Calculated properties

We ran HISS on P substituting for In near the interface of Al2O3 with In-terminated InP(001) (0.9 Å into the InP from interface 1, the upper cation-terminated (001) face of InP against Al2O3, at a site bonded to 2 O + 2 P, Fermi level at the VBM of InP, against black P and tetragonal In) (remark: one site in one model; includes a wider rearrangement of the stack; not converged with the cell's size; a hybrid's energy for a metal is a doubtful reference; not checked against measurements) and found that its defect formation energy in charge state -1 is 2.84 eV.
We ran r2SCAN on r2SCAN+rVV10 geometries on one HCl molecule in a-SiO2 (normal density, bond-switching model) (at one cell's bottleneck, in a ring of 9 Si and 9 O atoms, centred 1.92 Å from the nearest atom of the undisturbed glass, closest contact H to O 2.20 Å) (remark: not checked against measurements; the glass is a bond-switching model) and found that its permeation barrier (highest point on the lowest-barrier path through the glass, relative to the free gas) is 1.61 eV and its migration energy Em (deepest site to the peak of the lowest-barrier path across the glass) is 1.81 eV.
When the B_{Mg}-N_{O} associate in periclase (MgO) (charge -1, spin 1/2, about Cs symmetry, nucleus: O with 5 Mg at 1.95 to 2.05 Å, 2.81 Å from the atom with the most spin) is calculated with hybrid DFT (HSE06) (remark: this charge is never the stable one), the smallest-magnitude principal value of the ¹⁷O hyperfine tensor is -27.7 MHz, the ¹⁷O A-tensor eigenvalue of intermediate magnitude is -27.8 MHz, the ¹⁷O principal hyperfine coupling constant (largest in magnitude) is -40.5 MHz and the core contribution to the ¹⁷O Fermi contact term is 2.81 MHz.
We ran DFT (r2SCAN) on an isolated 2.4 nm thick (111) slab of Al2Sc (Fd-3m, cubic) ([10-1] transport at 300 K, 21 atomic layers, two Al-terminated surfaces with an as-cut outer Al–Sc interlayer distance of 1.64 Å) (remark: not checked against measurements) and found that its ballistic-limit G/W (chemical potential shift Δμ = -0.2 eV) is 15.1 G₀/nm, its ballistic-limit G/W (chemical potential shift Δμ = -0.1 eV) is 14.9 G₀/nm, its ballistic-limit G/W (chemical potential shift Δμ = +0.1 eV) is 10.9 G₀/nm and its ballistic-limit G/W (chemical potential shift Δμ = +0.2 eV) is 10.6 G₀/nm.
When the point defect Si_{P} in zincblende InP (F-43m, cubic) (charge 0, spin 1/2, about Cs symmetry, nucleus: P with 4 In at 2.56 to 2.59 Å, 4.14 Å from the atom with the most spin, mean of 2 alike) is calculated with r2SCAN on HSE06 geometries (remark: sensitive to the k-mesh; the isotropic part lacks core polarization), the isotropic ³¹P hyperfine coupling constant is 30.4 MHz and the ³¹P anisotropic hyperfine coupling constant b (A∥ = a + 2b) is 19.6 MHz.
When the band of the antisymmetric Hf-Cl stretch of Cl bonded to Hf (2 modes per cell) at the reacting site after the step O-H* + HfCl4 → O-HfCl3* + HCl on (0001) surface of β-Si3N4 bearing 6.0 OH and 6.0 NH per square nanometer (1.5 nm² surface cell) is calculated with rev-vdW-DF2 (remark: the product may have lower forms), the mean bond length ⟨r⟩ of the stretching bonds is 2.320 Å.
When an O atom (bonded to 1 Ga and 2 Zn; 2.83 Å from the defect) at interstitial H (charge +1; as a hydroxyl; nearest metals Zn at 2.3 Å, Zn at 2.4 Å, Ga at 2.5 Å, Zn at 2.5 Å and Zn at 2.5 Å) in amorphous oxide of Ga and Zn in the atomic ratio 1:2 is calculated with DFT (r2SCAN) (remark: not checked against measurements; a learned potential made the glass; without the cell's charged background, about 0.2 eV higher per unit of positive charge; with the core hole its sign may differ), the ΔEB(O 1s, initial state) with respect to the pristine-film O average is -0.17 eV and the initial-state O 1s core-level binding energy shift relative to the same atom in the defect-free structure is 0.24 eV.
We ran harmonic transition-state theory on RPBE//rev-vdW-DF2 on Ni(C2H4)Cl(a) → NiCl(a) + C2H4(a) at the Al-terminated Ni2Al3(10-11) surface (remark: the barrier may be too low, as DFT didn't follow the whole path) and found that its base-10 logarithm of the per-site reverse rate constant in s⁻¹ at 300 °C and unit coverages is 2.2.